{"compound": "tetragonal BaScSi", "space_group": "P4/nmm, No. 129", "method": "r2SCAN", "length of lattice vector a [Å]": 4.849, "unit cell dimension c [Å]": 7.450, "crystallographic density Dx [g/cc]": 3.988, "mean nearest-neighbour distance [Å]": 3.000, "separation of the closest pair of atoms [Å]": 2.767}
{"compound": "trigonal CrAlF6", "space_group": "P-31c, No. 163", "method": "r2SCAN", "length of lattice vector a [Å]": 4.728, "unit cell dimension c [Å]": 8.716}
{"compound": "VW3N4", "space_group": "Pmm2", "system": "Mo substituting for W (site 1 of 3), 1 in 12", "method": "r2SCAN", "length of lattice vector a [Å]": 2.838, "b-axis length [Å]": 5.621, "unit cell dimension c [Å]": 4.907, "⟨dNN⟩ (dopant site, 6-fold coordination) [Å]": 2.203, "relative variation of the volume per atom [%]": -0.108}
{"compound": "cubic BeO", "space_group": "Pm-3n, No. 223", "system": "Cl dopant on an O site, 1 in 24", "method": "r2SCAN", "length of lattice vector a [Å]": 4.706, "⟨dNN⟩ (dopant site, 4-fold coordination) [Å]": 2.034, "relative variation of the volume per atom [%]": 4.218}